According to r2SCAN with HSE06 band edges, Sb on Sn's site in Nb2NiRuSn2 (I-42d) (remark: further charges may be stable) has a transition level above valence band (+1/0) of 0.56 eV and a transition level below conduction band (+1/0) of 0.01 eV.

At the HSE06 hybrid DFT level, hydrogen at an interstitial site in NaP (P2$_{1}$2$_{1}$2$_{1}$) shows a transition level above valence band (+1/-1) of 1.04 eV and a transition level below conduction band (+1/-1) of 0.51 eV.

At the r2SCAN with HSE06 band edges level, an aluminum-on-silicon substitution in Cu$_{2}$MgSiSe$_{3}$S (Cm) shows a transition level above valence band (0/-1) of 0.14 eV and a transition level below conduction band (0/-1) of 2.08 eV.

At the r2SCAN with HSE06 band edges level, a magnesium-on-indium substitution in CuInW$_{2}$O$_{8}$ (C2/c) shows a transition level above valence band (0/-1) of 0.09 eV.

At the r2SCAN with HSE06 band edges level, hydrogen at an interstitial site in Ag$_{2}$MgGeS$_{4}$ (I$\bar{4}$) shows a transition level above valence band (+1/-1) of 1.82 eV and a transition level below conduction band (+1/-1) of 0.60 eV.

At the r2SCAN+rVV10 with HSE06 band edges level, a nitrogen-on-selenium substitution in Hg$_{3}$Se$_{2}$Cl$_{2}$ (I2$_{1}$3) shows a transition level above valence band (+3/+2) of 0.06 eV, a transition level below conduction band (+3/+2) of 2.82 eV, a transition level above valence band (0/-1) of 1.58 eV and a transition level below conduction band (0/-1) of 1.31 eV.

At the HSE06 hybrid DFT level, interstitial Ti in PdTiO4 (I41md) shows a transition level above valence band (+4/+2) of 1.33 eV and a transition level below conduction band (+4/+2) of 0.82 eV.

According to HSE06 hybrid DFT, a beryllium–lithium defect pair (Be$_{\mathrm{Ga}}$–Li$_{\mathrm{Ga}}$) in wurtzite GaN (remark: the host may rearrange around Be_Ga–Li_Ga(0)) has a transition level above valence band (0/-2) of 1.08 eV and a transition level below conduction band (0/-2) of 2.12 eV.

At the PBE0 level, a magnesium–titanium defect pair (Mg$_{\mathrm{Zr}}$–Ti$_{\mathrm{Zr}}$) in monoclinic ZrO$_{2}$ (remark: the host may rearrange around Mg_Zr–Ti_Zr(+2); the host may rearrange around Mg_Zr–Ti_Zr(+1)) shows a transition level above valence band (+2/+1) of 0.64 eV.

According to r2SCAN with HSE06 band edges, an indium vacancy in ordered In$_{0.5}$Al$_{0.5}$P (I$\bar{4}$2d) (remark: further charges may be stable) has a transition level above valence band (+3/+1) of 0.59 eV, a transition level below conduction band (+3/+1) of 1.77 eV, a transition level above valence band (+1/-1) of 1.11 eV, a transition level below conduction band (+1/-1) of 1.25 eV, a transition level above valence band (-1/-2) of 1.19 eV and a transition level below conduction band (-1/-2) of 1.17 eV.

At the HSE06 hybrid DFT level, a potassium-on-barium substitution in BaAl$_{4}$O$_{7}$ (Pmn2$_{1}$) (remark: further charges may be stable) shows a transition level above valence band (0/-1) of 0.75 eV and a transition level below conduction band (0/-1) of 5.31 eV.

At the HSE06 hybrid DFT level, a fluorine vacancy in orthorhombic KCaF$_{3}$ (Pnma) (site 4c at 0.47 0.25 0.58) shows a transition level above valence band (+1/0) of 6.99 eV, a transition level below conduction band (+1/0) of 1.97 eV, a transition level above valence band (0/-1) of 8.40 eV and a transition level below conduction band (0/-1) of 0.57 eV.

At the HSE06 hybrid DFT level, a magnesium-on-indium substitution in C$_{3}$H$_{3}$InO$_{6}$ (P6$_{3}$) (remark: further charges may be stable) shows a transition level above valence band (0/-1) of 0.92 eV and a transition level below conduction band (0/-1) of 5.88 eV.

At the HSE06 hybrid DFT level, an oxygen vacancy in Ca$_{4}$LaO(BO$_{3}$)$_{3}$ (Cm) (site 2a at 0.17 0 0.08) shows a transition level above valence band (+2/+1) of 2.93 eV, a transition level below conduction band (+2/+1) of 3.12 eV, a transition level above valence band (+1/0) of 4.56 eV, a transition level below conduction band (+1/0) of 1.50 eV, a transition level above valence band (0/-1) of 5.55 eV and a transition level below conduction band (0/-1) of 0.51 eV.

According to r2SCAN with HSE06 band edges, a potassium-on-barium substitution in Ba$_{5}$Re$_{3}$O$_{15}$Cl (P6$_{3}$cm) (site 6c at 0.26 0 0.24) has a transition level above valence band (0/-1) of 1.09 eV and a transition level below conduction band (0/-1) of 3.01 eV.

According to r2SCAN with HSE06 band edges, a cerium-on-calcium substitution in rocksalt CaO (remark: further charges may be stable) has a transition level above valence band (+2/+1) of 2.78 eV and a transition level below conduction band (+2/+1) of 2.53 eV.